{"formula": "SrCu5Ga7", "sg": "Imm2", "xc": "r2SCAN meta-GGA", "3d-projected electron count per Cu site in the occupied bands": 9.7, "mean energy of the filled copper 3d states measured from the Fermi level [eV]": -3.59, "4s-projected electron count per Ga site in the occupied bands": 1.2, "mean energy of the filled gallium 4s states measured from the Fermi level [eV]": -6.49, "4p-projected electron count per Ga site in the occupied bands": 2.4, "mean energy of the filled gallium 4p states measured from the Fermi level [eV]": -3.96}